Task: estimate the r2SCAN result for orthorhombic FeSSe (space group Pmn21).
Answer: closest Fe–S contact distance 2.23 Å and closest Fe–Se contact distance 2.35 Å

Q: What does r2SCAN give for monoclinic FeNbPt4 (space group C2/m)?
A: The closest Fe–Pt contact distance is 2.75 Å, the closest Nb–Pt contact distance is 2.75 Å and the NN Pt–Pt separation is 2.75 Å.

Q: What does r2SCAN give for rhombohedral Rh4Sn3Y (space group R-3m)?
A: The closest Rh–Sn contact distance is 2.54 Å and the closest Y–Rh contact distance is 3.00 Å.

Q: What does r2SCAN give for tetragonal TeZr3 (space group P4/mmm)?
A: The closest Zr–Te contact distance is 3.07 Å and the NN Zr–Zr separation is 3.12 Å.

Q: What does r2SCAN+rVV10 give for triclinic C10H8Br2Cl2N2Pt (space group P-1)?
A: The closest H–C contact distance is 1.08 Å, the closest N–C contact distance is 1.34 Å, the NN C–C separation is 1.38 Å, the closest C–Br contact distance is 1.89 Å, the closest N–Pt contact distance is 2.01 Å and the closest Pt–Cl contact distance is 2.31 Å.

Q: What does r2SCAN+rVV10 give for tetragonal Sb4TeY5 (space group I4/m)?
A: The closest Y–Sb contact distance is 3.05 Å and the closest Y–Te contact distance is 3.09 Å.

Q: What does r2SCAN give for tetragonal Mg4Ru4Y5 (space group I4/m)?
A: The closest Mg–Ru contact distance is 2.73 Å and the closest Y–Ru contact distance is 2.82 Å.

Q: What does r2SCAN give for Ni5IrCu2 (space group Immm)?
A: The NN Cu–Cu separation is 2.51 Å, the closest Ni–Ir contact distance is 2.51 Å and the NN Ni–Ni separation is 2.51 Å.

Q: What does r2SCAN give for orthorhombic Al3GaPt2 (space group Pmc21)?
A: The closest Pt–Al contact distance is 2.51 Å and the closest Pt–Ga contact distance is 2.73 Å.

Q: What does r2SCAN+rVV10 give for monoclinic DyNd2Se6Tl3 (space group C2/m)?
A: The closest Dy–Se contact distance is 2.87 Å, the closest Nd–Se contact distance is 2.95 Å and the closest Tl–Se contact distance is 3.28 Å.

Task: estimate the r2SCAN result for hexagonal AsCu2SbSr2 (space group P-6m2).
Answer: closest Cu–As contact distance 2.53 Å, closest Cu–Sb contact distance 2.53 Å and closest Sr–Cu contact distance 3.29 Å

Task: estimate the r2SCAN result for Li2CaHgCl6 (space group R3).
Answer: closest Li–Cl contact distance 2.47 Å, closest Hg–Cl contact distance 2.61 Å and closest Ca–Cl contact distance 2.70 Å